DFT results

r²SCAN gives Y₆Ni₂Bi (Immm) a n(Bi 6p) per atom summed over filled states of 3.8 and an occupied Bi 6p band center relative to the Fermi level of -3.17 eV.
r²SCAN predicts that K₂CaP₂O₆ (C2/m) has a nearest-neighbour bond length d(P–O) of 1.53 Å, a nearest-neighbour bond length d(Ca–O) of 2.33 Å and a nearest-neighbour bond length d(K–O) of 2.82 Å.
r²SCAN gives Ag₂Au₄Al (Cmmm) an average Bader charge of Ag of 0.12 e, an average Bader charge of Au of -0.56 e and an average Bader charge of Al of 2.00 e.
r²SCAN predicts that KHSeO3 (P-1) has an electron DOS effective mass of 2.8 m_e, a Nc at 300 K of 1.2e+20 cm^-3, an energy offset of the second conduction band from the first of 0.12 eV, a hole effective mass mh* of 4.0 m_e, a hole DOS mass mdh of 6.9 m_e and an effective valence band density of states (300 K) of 4.6e+20 cm^-3.
r²SCAN predicts that La2PtAu (Amm2) has a L* value of 72, a CIELAB a* of 11, a CIE b* of 7 and a metric chroma C*ab of 13.
r2SCAN+rVV10 gives Pa2O2Cl5 (Cmmm) a convex hull distance ΔE_hull of 17 meV atom⁻¹, a cohesion energy of 5.66 eV/atom, a density ρ of 4.56 g/cm3 and a ΔHf (incl. SOC) of -2.787 eV/atom.
r²SCAN predicts that Sc3Pt2Zn9 (Immm) has a N(EF) including spin-orbit coupling of 0.43 per eV per atom and an atomization energy per atom with SOC of 3.05 eV/atom.
r2SCAN+rVV10 predicts that C₆H₂₀N₆O₈Pt (P1̄) has a convex hull distance ΔE_hull of 391 meV atom⁻¹, a cohesion energy of 4.01 eV/atom, a density ρ of 2.26 g/cm3 and a ΔHf (incl. SOC) of -0.332 eV/atom.
r²SCAN predicts that NbCo₂B (P2₁/c) has an elastic constant C44 of 174 GPa, an elastic constant C55 of 164 GPa, an elastic constant C66 of 129 GPa, an elastic constant C15 of 3.3 GPa, an elastic constant C25 of -25.0 GPa and an elastic constant C35 of 14.6 GPa.
r²SCAN predicts that CaNi₄Ga₂ (P4₂/mnm) has a volume per atom of 14 Å³/atom.
r²SCAN predicts that Fe₆Co (I4/mmm) has a volume per atom of 12 Å³/atom.
r²SCAN predicts that La₂Ir₃PtGa₄ (P4̄m2) has a reflectance at 450 nm of 53 %, a reflectance at 550 nm of 52 %, a reflectance at 633 nm of 49 % and a reflectance at 650 nm of 51 %.
r2SCAN+U gives Li2CoSn3O8 (R-3m) a net magnetization of 0.0 μ_B/atom.
r²SCAN predicts that Ce₄ON₃ (Cmmm) has a ρλ product along the least favorable axis of 22.3 ×10⁻¹⁶ Ω m².
r2SCAN+rVV10 gives Ba₆InI₅ (C2/m) a plasma frequency ωp of 2.52 eV, a square root of the mean-square Fermi velocity of 5.08 ×10⁵ m/s, a ρ0 × λ of 40.2 ×10⁻¹⁶ Ω m², an ωp,min of 2.37 eV, a maximum Drude plasma frequency of 2.60 eV and a resistivity × MFP along the best axis of 38.0 ×10⁻¹⁶ Ω m².
r²SCAN gives CrAl (P4/nmm) a mean ε2 over 800–2500 nm (interband only, no Drude term) of 14.
r²SCAN predicts that Nb₇Rh (R3̄m) has an EFG Vzz (Rh) of 1.34 ×10²¹ V/m² and a ηQ(Rh) of 0.00.
r²SCAN gives ZrCu₉In₂ (R3̄m) a density of states at the Fermi energy of 0.48 per eV per atom.
r2SCAN + spin-orbit coupling gives LiBa2CuAs2 (P-6m2) a valence-band spin splitting of 0.00 meV and a conduction-band spin splitting Δc of 0.00 meV.
r2SCAN+rVV10 predicts that BaRhSi (P4/nmm) has a compression modulus of 36 GPa.
HSE gives Hf₂TiNi₂Pd₂As₄ (Pm) a computed band gap of 0.0 eV.
r2SCAN+rVV10 gives Sc₂GeTe₄ (C2/m) an elastic constant C46 of 2.1 GPa.
r2SCAN+rVV10 gives GdIrBr₆ (C2) a magnitude of the spin contribution to the gadolinium magnetic moment in the presence of SOC of 6.94 μ_B and a net spin moment with SOC of 6.97 μB per formula unit.
r²SCAN gives Sr₂MgGa₂ (C2/m) a closest Ga–Ga contact distance of 2.54 Å, a nearest-neighbour bond length d(Mg–Ga) of 2.86 Å, a nearest-neighbour bond length d(Sr–Ga) of 3.35 Å and a nearest-neighbour bond length d(Sr–Mg) of 3.39 Å.